Calculated properties

1. Ti-Mo-Al compound Ti3MoAl2 (space group P-3m1): PET-OMAD-S (machine-learned potential) ΔHf -0.34 eV atom⁻¹
2. Zr2Co2Cu (space group Immm): DFT-PBEsol mean atomic volume 14.9 Å3/atom
3. WTi2IrO8 (space group Cmm2): PET-OMAD-S (machine-learned potential) mean atomic volume 10.7 Å3/atom
4. AsNO (space group I212121): hybrid DFT (HSE06) calculated smallest direct gap 4.700 eV, hole conductivity effective mass (directional harmonic mean) 2.278 mₑ, polycrystalline shear modulus in the Voigt-Reuss-Hill approximation 31.98 GPa, isotropic Young's modulus in the Voigt–Reuss–Hill (VRH) scheme 77.70 GPa, ν_VRH 0.215, longitudinal acoustic velocity (polycrystalline average) 4.778 km s⁻¹
5. cesium rhodium fluoride Cs3RhF6 (space group C2/m): DFT (r2SCAN) shortest bond length from Rh to its first coordination sphere 1.994 Å, longest Rh bond length in the first coordination shell 1.996 Å
6. beryllium zinc sulfide Be2Zn5S7 (space group R3m), +3% biaxial (0001) strain at constant perpendicular cell length: r2SCAN+rVV10 hole conductivity effective mass (directional harmonic mean) 0.586 mₑ, strain energy 18.70 meV atom⁻¹, mean in-plane stress σ∥ (positive = tensile) 5.225 GPa
7. VPt5Ag2 (space group I4/mmm): HSEsol density of states within about 0.2 eV of the Fermi energy 0.647 states/eV per atom
8. Ti-Ag compound Ti2Ag3 (space group I4/mmm): DFT (LDA) (remark: doubtful: it includes the strain energy of another functional's geometry) ΔHf 0.08 eV atom⁻¹